DFT results

TPSS run on 4H-Ag (P63/mmc) (remark: doubtful) finished: density of states N(E) averaged over approximately EF ± 0.4 eV = 0.270 states/eV per atom
PBE run on hexagonal MoN (#194), neutral vacancy on the nitrogen sublattice (V_N), 32-atom host supercell (remark: doubtful: the k-mesh, or the interpolation on it, may be too coarse) finished: density of states N(E) averaged over approximately EF ± 0.4 eV = 0.438 states/eV per atom
PBE run on Ga3AsSb2 (P3m1), Sn substituting for Sb (site 1 of 2), 1 in 8 finished: density of states N(E) averaged over approximately EF ± 0.4 eV = 0.134 states/eV per atom
PBEsol run on Au2In4Ag3Sn (Amm2) (remark: doubtful) finished: density of states N(E) averaged over approximately EF ± 0.4 eV = 0.367 states/eV per atom
PBE run on hexagonal MoFeB (#189) finished: density of states N(E) averaged over approximately EF ± 0.4 eV = 0.589 states/eV per atom, spin polarisation near the Fermi level = 13.19 %, maximum site-projected spin moment = 1.161 μ_B
PBE run on TaTiSi2 (Pmmm) finished: density of states N(E) averaged over approximately EF ± 0.4 eV = 0.535 states/eV per atom, alloy formation enthalpy from the Cmmm parent compounds TiSi and TaSi = -1.371 meV/atom
PBEsol run on Hg (P6/mmm) finished: density of states N(E) averaged over approximately EF ± 0.4 eV = 0.259 states/eV per atom
vdW-DF run on NbWS2Se2 (P-6m2) (remark: doubtful) finished: density of states N(E) averaged over approximately EF ± 0.4 eV = 0.421 states/eV per atom
LDA run on cubic PdSb₂ (#205), substitutional germanium on the antimony site (Ge_Sb), 12.5% Ge-doped finished: density of states N(E) averaged over approximately EF ± 0.4 eV = 0.401 states/eV per atom
optB88-vdW run on orthorhombic V₂WMoS₈ (#25), neutral molybdenum-on-vanadium antisite (Mo_V) (site 2 of 2), 24-atom host supercell (remark: doubtful) finished: density of states N(E) averaged over approximately EF ± 0.4 eV = 0.381 states/eV per atom
PBEsol run on CuAl₂S₄, sheet finished: density of states N(E) averaged over approximately EF ± 0.4 eV = 0.381 states/eV per atom
r²SCAN run on orthorhombic ordered Ta₀.₅Nb₀.₅N (#51) finished: density of states N(E) averaged over approximately EF ± 0.4 eV = 0.159 states/eV per atom